Computed values

DFT-r2SCAN run on Na2LiAu2Sn2 (space group P-4m2) finished: width of the transparency window above the lowest plasmon = 0.00 eV, width of the photon-energy interval showing hyperbolic behaviour = 0.00 eV, chroma C* = 51, L* = 81, a* (CIE 1976 L*a*b*) = 5, b* component in CIE L*a*b* color space = 51
DFT-r2SCAN run on trigonal Mg7TiNbO6N3 (space group P3m1) finished: width of the transparency window above the lowest plasmon = 0.00 eV, width of the photon-energy interval showing hyperbolic behaviour = 0.87 eV, chroma C* = 26, L* = 51, a* (CIE 1976 L*a*b*) = -9, b* component in CIE L*a*b* color space = 24
DFT-r2SCAN run on MgSn2S4 (space group Fd-3m) finished: width of the transparency window above the lowest plasmon = 1.08 eV, width of the photon-energy interval showing hyperbolic behaviour = 0.00 eV, chroma C* = 13, L* = 57, a* (CIE 1976 L*a*b*) = -1, b* component in CIE L*a*b* color space = -13
r2SCAN+rVV10 run on rhombohedral LiCaPdAgSb2 (space group R3m) finished: width of the transparency window above the lowest plasmon = 0.00 eV, width of the photon-energy interval showing hyperbolic behaviour = 0.00 eV, chroma C* = 43, L* = 43, a* (CIE 1976 L*a*b*) = 33, b* component in CIE L*a*b* color space = -26
r2SCAN+rVV10 run on orthorhombic Sc3HfN4 (space group Cmmm) finished: width of the transparency window above the lowest plasmon = 0.85 eV, width of the photon-energy interval showing hyperbolic behaviour = 0.00 eV, chroma C* = 32, L* = 34, a* (CIE 1976 L*a*b*) = 0.00, b* component in CIE L*a*b* color space = -32
r2SCAN+rVV10 run on monoclinic Bi2O4F (space group C2/c) finished: width of the transparency window above the lowest plasmon = 0.51 eV, width of the photon-energy interval showing hyperbolic behaviour = 0.00 eV, chroma C* = 7, L* = 47, a* (CIE 1976 L*a*b*) = -6, b* component in CIE L*a*b* color space = -3
DFT-r2SCAN run on Ge4Mo3N9 (space group P-6m2) finished: width of the transparency window above the lowest plasmon = 0.28 eV, width of the photon-energy interval showing hyperbolic behaviour = 0.39 eV, chroma C* = 5, L* = 60, a* (CIE 1976 L*a*b*) = -3, b* component in CIE L*a*b* color space = -4
r2SCAN+rVV10 run on cubic LiMg8Cu8Sn4Ge4 (space group F-43m) finished: width of the transparency window above the lowest plasmon = 0.00 eV, width of the photon-energy interval showing hyperbolic behaviour = 0.00 eV, chroma C* = 37, L* = 53, a* (CIE 1976 L*a*b*) = 18, b* component in CIE L*a*b* color space = -33
DFT-r2SCAN run on thiospinel MgZr2S4 finished: width of the transparency window above the lowest plasmon = 1.28 eV, width of the photon-energy interval showing hyperbolic behaviour = 0.00 eV, chroma C* = 20, L* = 38, a* (CIE 1976 L*a*b*) = -3, b* component in CIE L*a*b* color space = -19
DFT-r2SCAN run on trigonal YSc2ON2 (space group P3m1) finished: width of the transparency window above the lowest plasmon = 1.16 eV, width of the photon-energy interval showing hyperbolic behaviour = 0.00 eV, chroma C* = 62, L* = 53, a* (CIE 1976 L*a*b*) = 49, b* component in CIE L*a*b* color space = 38
DFT-r2SCAN run on Sr2La3B24H4 (space group I4/mmm) finished: width of the transparency window above the lowest plasmon = 0.51 eV, width of the photon-energy interval showing hyperbolic behaviour = 0.53 eV, chroma C* = 14, L* = 52, a* (CIE 1976 L*a*b*) = -9, b* component in CIE L*a*b* color space = -11
r2SCAN+rVV10 run on orthorhombic NaLi2Ba3Ag2Po2Te6 (space group Cmm2) finished: width of the transparency window above the lowest plasmon = 0.30 eV, width of the photon-energy interval showing hyperbolic behaviour = 1.70 eV, chroma C* = 30, L* = 49, a* (CIE 1976 L*a*b*) = 30, b* component in CIE L*a*b* color space = -4
DFT-r2SCAN run on NaLi3Cu2Sn2 (space group R3m) finished: width of the transparency window above the lowest plasmon = 0.38 eV, width of the photon-energy interval showing hyperbolic behaviour = 0.00 eV, chroma C* = 62, L* = 52, a* (CIE 1976 L*a*b*) = 60, b* component in CIE L*a*b* color space = -16
DFT-r2SCAN run on tetragonal SrLaC4 (space group I41/amd) finished: width of the transparency window above the lowest plasmon = 0.64 eV, width of the photon-energy interval showing hyperbolic behaviour = 0.17 eV, chroma C* = 40, L* = 42, a* (CIE 1976 L*a*b*) = 37, b* component in CIE L*a*b* color space = 14
r2SCAN+rVV10 run on rhombohedral Ca2La2TeSe3 (space group R-3m) finished: width of the transparency window above the lowest plasmon = 0.00 eV, width of the photon-energy interval showing hyperbolic behaviour = 0.00 eV, chroma C* = 11, L* = 38, a* (CIE 1976 L*a*b*) = 8, b* component in CIE L*a*b* color space = -8
r2SCAN+rVV10 run on SeS (space group P4/nmm) finished: width of the transparency window above the lowest plasmon = 3.39 eV, width of the photon-energy interval showing hyperbolic behaviour = 2.35 eV, chroma C* = 1, L* = 88, a* (CIE 1976 L*a*b*) = -1, b* component in CIE L*a*b* color space = 0.0
DFT-r2SCAN run on tetragonal La5Bi2O6 (space group I4/mmm) finished: width of the transparency window above the lowest plasmon = 0.90 eV, width of the photon-energy interval showing hyperbolic behaviour = 1.65 eV, chroma C* = 34, L* = 42, a* (CIE 1976 L*a*b*) = 33, b* component in CIE L*a*b* color space = -3
DFT-r2SCAN run on orthorhombic YSc2O4 (space group Cmcm) finished: width of the transparency window above the lowest plasmon = 3.54 eV, width of the photon-energy interval showing hyperbolic behaviour = 0.61 eV, chroma C* = 49, L* = 50, a* (CIE 1976 L*a*b*) = 23, b* component in CIE L*a*b* color space = 43
DFT-r2SCAN run on Mo4C15O4N3Cl8 (space group Amm2) finished: width of the transparency window above the lowest plasmon = 0.54 eV, width of the photon-energy interval showing hyperbolic behaviour = 2.31 eV, chroma C* = 20, L* = 64, a* (CIE 1976 L*a*b*) = -4, b* component in CIE L*a*b* color space = 19
r2SCAN+rVV10 run on cubic Sr4Bi3Br (space group Pm-3m) finished: width of the transparency window above the lowest plasmon = 0.00 eV, width of the photon-energy interval showing hyperbolic behaviour = 0.00 eV, chroma C* = 10, L* = 44, a* (CIE 1976 L*a*b*) = -3, b* component in CIE L*a*b* color space = -9
DFT-r2SCAN run on tetragonal Mg12GaP3N4 (space group P4/mmm) finished: width of the transparency window above the lowest plasmon = 0.00 eV, width of the photon-energy interval showing hyperbolic behaviour = 0.37 eV, chroma C* = 5, L* = 59, a* (CIE 1976 L*a*b*) = -1, b* component in CIE L*a*b* color space = -5
r2SCAN+D4 run on monoclinic Y5ZrN4F4 (space group P2/m) finished: width of the transparency window above the lowest plasmon = 0.99 eV, width of the photon-energy interval showing hyperbolic behaviour = 1.42 eV, chroma C* = 8, L* = 72, a* (CIE 1976 L*a*b*) = -5, b* component in CIE L*a*b* color space = 6
DFT-r2SCAN run on tetragonal Ba7Bi8O24 (space group I-4) finished: width of the transparency window above the lowest plasmon = 0.00 eV, width of the photon-energy interval showing hyperbolic behaviour = 0.00 eV, chroma C* = 15, L* = 36, a* (CIE 1976 L*a*b*) = -5, b* component in CIE L*a*b* color space = -14
DFT-r2SCAN run on monoclinic LiPd3Ge2O6 (space group C2/m) finished: width of the transparency window above the lowest plasmon = 0.00 eV, width of the photon-energy interval showing hyperbolic behaviour = 0.86 eV, chroma C* = 3, L* = 61, a* (CIE 1976 L*a*b*) = 3, b* component in CIE L*a*b* color space = -1